Simulation summary

When Sr$_2$Ca$_4$TeSe$_4$S [C2, #5] is calculated with optB86b-vdW (remark: doubtful: it includes the strain energy of another functional's geometry), the mixing enthalpy with respect to C2 Sr$_2$Ca$_4$TeSe$_5$ and C2 Sr$_2$Ca$_4$TeS$_5$ is 1.623 meV atom⁻¹.
We ran optB86b-vdW on Sr$_2$Ca$_4$TeSe$_2$S$_3$ [C2, #5] (remark: doubtful: it includes the strain energy of another functional's geometry) and found that its mixing enthalpy with respect to C2 Sr$_2$Ca$_4$TeSe$_5$ and C2 Sr$_2$Ca$_4$TeS$_5$ is 5.815 meV atom⁻¹.